DFT results

Task: estimate the r2SCAN+D4 result for Ga₃Sb₂HTe (Cmc2₁).
Answer: formation enthalpy -0.2 eV atom⁻¹

Task: estimate the r2SCAN+rVV10 result for Li4InI5 (I4/m).
Answer: average electron effective mass 0.37 mₑ

Task: estimate the r2SCAN meta-GGA result for Sc₃P (scandium phosphide) (Pnma).
Answer: formation enthalpy -0.9 eV atom⁻¹

Task: estimate the r2SCAN meta-GGA result for cubic antiperovskite Mg₃AsN.
Answer: magnetic moment per atom 0.0 Bohr magnetons per atom